Within r2SCAN, MnFe2Ge3 (No. 65) is found to have a crystal density of 7.23 g/cm³, a decomposition energy (negative if stable) of 54 meV/atom, an E_coh of 4.07 eV per atom and a DOS at the Fermi level of 0.43 per eV per atom.
chalcopyrite CuGaS2 (No. 122) was studied in r2SCAN, where its crystal density equals 4.41 g/cm³, its decomposition energy (negative if stable) equals -68 meV/atom and its E_coh equals 3.87 eV per atom. In the lab, it shows a density of 4.4 g/cm³ (gallite).
Within r2SCAN, MnAlSi (No. 107) is found to have a crystal density of 5.13 g/cm³, a decomposition energy (negative if stable) of 30 meV/atom and an E_coh of 4.12 eV per atom.
Y16Mg3Ni4Al (No. 160) was studied in r2SCAN, where its crystal density equals 4.60 g/cm³, its decomposition energy (negative if stable) equals -1 meV/atom, its E_coh equals 4.11 eV per atom and its DOS at the Fermi level equals 1.05 per eV per atom.
Sc3PbS (No. 62) was studied in r2SCAN, where its crystal density equals 5.65 g/cm³, its decomposition energy (negative if stable) equals 56 meV/atom, its E_coh equals 4.68 eV per atom and its DOS at the Fermi level equals 0.84 per eV per atom.
Within r2SCAN, MnCo2Al4 (No. 166) is found to have a crystal density of 5.05 g/cm³, a decomposition energy (negative if stable) of 22 meV/atom, an E_coh of 4.27 eV per atom and a DOS at the Fermi level of 0.33 per eV per atom.
Within r2SCAN, MgZn2Se3 (No. 9) is found to have a crystal density of 4.54 g/cm³, a decomposition energy (negative if stable) of 13 meV/atom and an E_coh of 3.09 eV per atom.
Within r2SCAN, Li11TiSb5 (No. 8) is found to have a crystal density of 3.51 g/cm³, a decomposition energy (negative if stable) of 26 meV/atom and an E_coh of 2.73 eV per atom.
Within r2SCAN+rVV10, SrCu3Se3 (R-3) is found to have a crystal density of 5.75 g/cm³, a decomposition energy (negative if stable) of 60 meV/atom, an E_coh of 3.96 eV per atom and a DOS at the Fermi level of 0.56 per eV per atom.
Mg5ZnN4 (No. 59) was studied in r2SCAN+rVV10, where its crystal density equals 3.34 g/cm³, its decomposition energy (negative if stable) equals 93 meV/atom and its E_coh equals 3.73 eV per atom.
Within r2SCAN, Y2Ge3 (No. 71) is found to have a crystal density of 6.03 g/cm³, a decomposition energy (negative if stable) of 25 meV/atom, an E_coh of 4.78 eV per atom and a DOS at the Fermi level of 0.32 per eV per atom.
Within r2SCAN, Bi2Ta3S6 (No. 193) is found to have a crystal density of 7.68 g/cm³, a decomposition energy (negative if stable) of -38 meV/atom, an E_coh of 5.22 eV per atom and a DOS at the Fermi level of 0.30 per eV per atom.